First-principles data

| compound | symmetry | case | method | remark | result | experiment |
|---|---|---|---|---|---|---|
| HfZrO3Te | - | ultrathin sheet, uniaxial Δa/a0 = +2%, with a the shortest lattice vector | DFT (PBEsol) | doubtful | ionisation energy 5.13 eV | - |
| CdZn4S5 | R3m, no. 160 | - | PW91 | - | ΔEf -0.80 eV per atom | - |
| Hf2GeSiO8 | I-4, no. 82 | - | DFT (PBE) | - | cell volume per atom 10.3 A^3/atom | - |
| NiAs-type CrTe | P63/mmc | spins alternating (10-10) planes | DFT (PBE) | - | density of states N(E) averaged over approximately EF ± 0.4 eV 0.681 states/eV per atom; largest single-site spin moment (m_max) 3.431 μB; ΔE vs. ferromagnetic start 90.67 meV per Cr atom | CrTe (NiAs type, P63/mmc): ordered moment = 2.45 μB (for Cr) |